Simulation summary

reaction Rh(MeCp)(chd)* → Rh(cyclo[CH2CHCHCHCHCH])(MeCp)* + H* on Rh(111) precovered with 7.6 CO per nm², 1.57 nm² cell, chd: 1,3-cyclohexadiene / optB88-vdW//rev-vdW-DF2 (remark: the same calculation in rev-vdW-DF2 missed its lab check on clean surfaces' barriers; the barrier may be too high, as the path starts above the reactants' lowest state; any barrier to entering the layer is left out) / saddle-point energy with respect to the gaseous reactant -1.42 eV
I-precovered Mo(110) (5.3 I per nm²) with adsorbed CH3CH(CH3)OH, surface cell area 1.12 nm² / rev-vdW-DF2 / net adsorbate charge (Bader partitioning of the electron density) -0.05 e / adsorption-induced work function change -0.46 eV / wavenumber of the stiffest harmonic adsorbate mode 3389 cm-1
gaseous AlCl2(hmds), name: (bis(trimethylsilyl)amido)dichloroaluminium / binary-encounter-Bethe (BEB) theory on G0W0 levels//ωB97X-D3(BJ) (remark: not checked against measurements) / total electron-impact ionization cross section at 70 eV 37.0 Å² / total electron-impact ionization cross section at 100 eV 35.4 Å² / total electron-impact ionization cross section at 200 eV 27.3 Å² / total electron-impact ionization cross section at 500 eV 15.6 Å² / total electron-impact ionization cross section at 1000 eV 9.38 Å²
the reaction CH3CH2OH* + F* → CH3CH2O* + HF* on Ru(0001) precovered with 11.8 F per nm², 1.02 nm² cell / harmonic transition-state theory on RPBE//rev-vdW-DF2 / log10 of the forward rate constant in s⁻¹ at 200 °C, per site at unit coverages -0.5 / log10 of the forward rate constant in s⁻¹ at 300 °C, per site at unit coverages 1.8 / log10 of the forward rate constant in s⁻¹ at 400 °C, per site at unit coverages 3.5
reaction [Ag(C2H4NO2)(H2O)2](aq) ⇌ [Ag(C2H4NO2)(OH)]⁻(aq) + H2O + H⁺(aq), ligand, in any protonation state: glycinate / r2SCAN-D4/SMD//B3LYP-D4 with 12 explicit outer waters (remark: the same calculation in ωB97M-V/SMD missed its lab check; the method's mean absolute error on like measurements is 2.6 log units) / −log₁₀ Ka (T = 25 °C) 7.4
bare RuAl(110) surface, ordered monolayer of the thiol C4H10S (R-SH → RS* + ½ H2, R = butyl) / optB88-vdW on rev-vdW-DF2 geometries (remark: this kind of calculation missed its lab check; r2SCAN+rVV10's magnetism here may be an artefact) / optimal packing density among 3.19, 3.99 and 5.32 (lowest energy per molecule) 3.99 molecules/nm²
OH-terminated a-SiO2, 4.1 OH/nm², etch step (*O)SiF3 + HF(g) + NH3(g) → *OH + NH3(g) + SiF4(g) (HF breaking the last Si-O back bond, with NH3 as the proton's relay; once the site has reacted with 1 HF), site with one Si atom initially bonded to three F (1.56, 1.57, 1.57 Å) and one O (1.59 Å), 1.45 nm² surface cell / rev-vdW-DF2//r2SCAN+rVV10 (remark: r2SCAN+rVV10 missed its lab check on barriers; a barrierless path may exist; a better way to the gas may need less; a higher saddle may lie on the way; one patch of a glass that a learned potential made; one site of one small amorphous model; the saddle covers only a later part of the step; the surface is metastable, as it has a lower form) / Ea,overall (largest rise from any state to a later one, incl. desorption) 1.59 eV
zinc-blende GaAs, As-Be pair (As_Ga–Be_Ga), charge -1, atom: Be with 4 As at 2.29 Å, part of the defect / PBEsol ΔSCF on r2SCAN geometries (remark: such values missed their lab check, which had only other elements; one k-point can split like atoms by about 0.3 eV; less sure, as charge may have moved towards the hole) / Be 1s core-level shift with respect to Be_Ga in the -1 charge state 0.03 eV
reactant complex of the gas-phase reaction Mo((CH3)3CN)2(N(CH3)2)2 + SiH3OH → Mo((CH3)3CN)2(N(CH3)2)(OSiH3) + HN(CH3)2, singlet; second reactant: a molecular model of a lone silanol, in its smallest model; surface modeled: silica / ωB97X-D3(BJ) / ΔS(298 K, 1 bar) relative to separated reactants -175.9 J/(mol K) / overall charge on the first reactant's atoms by Hirshfeld (stockholder) partitioning 0.12 e
HfO2 (amorphous, 6.7 surface F per nm²), surface Hf atom (bonded to 3 O and 3 F, and to N of the adsorbate; 2.7 Å below the adsorbate-free surface's top heavy atom) beside intact adsorbed HNMe2, adsorbate coverage of 0.84 per nm² / HSE06 ΔSCF on r2SCAN+rVV10 geometries (remark: its lab check passed, but had no case like this; one small patch, and a learned potential made the glass; the surface is metastable, as it has a lower form; a bond of the surface opens; less sure for a transition metal in a compound) / Hf 4f7/2 binding energy shift relative to the substrate peak 0.59 eV
clean monoclinic ZrO2(-111) surface, one impact of a neutral 25 eV Ar atom, incidence along the surface normal, impact parameter 0.79 Å with respect to O at 1.2 Å depth and 1.61 Å with respect to Zr at 1.2 Å depth, surface temperature 0 K, depth counted downward from the top host atom / r2SCAN molecular dynamics (remark: one trajectory, not a mean) / depth coordinate of the projectile at time 1.2 fs -2.92 Å / depth coordinate of the projectile at time 7.1 fs -2.27 Å / depth coordinate of the projectile at time 13 fs -1.62 Å / depth coordinate of the projectile at time 18.9 fs -0.98 Å / depth coordinate of the projectile at time 25 fs -0.36 Å / depth coordinate of the projectile at time 31.7 fs 0.16 Å
gaseous WOBr, name: bromooxotungsten / binary-encounter-Bethe (BEB) theory on G0W0 levels//ωB97X-D3(BJ) (remark: not checked against measurements) / peak total electron-impact ionisation cross-section 11.0 Å² / electron energy at the peak of the ionisation cross section 69 eV